compound; symmetry; theory; remark; net magnetization [μ_B/atom]
AsInTe3; P2_1/m, #11; r2SCAN+rVV10; -; 0.0
Cu2I5V; Cm, #8; r²SCAN; the magnetic order is undecided; 0.3
Na3Ag3As2; R-3m; HSE; -; 0.0
CdGe2Hg2MgP8Si2; P-4, #81; r²SCAN; -; 0.0
tetragonal Mo2N; -; r²SCAN; -; 0.0
CaCrMnO4; Pc, #7; r2SCAN+U; -; 0.0
Ba2Ge3Ru; P-62m, #189; r2SCAN+rVV10; -; 0.0
CsN8Sc3Zr4; R-3m, #166; r2SCAN+rVV10; -; 0.0
BrMoSe; F-43m, #216; r2SCAN+rVV10; -; 0.0
Ga3SnTe4; C2/m; r2SCAN+rVV10; -; 0.0
Co5Ir2Pd8; P-1; r²SCAN; -; 1.0
Sr3BN3; P4/mmm; r²SCAN; -; 0.0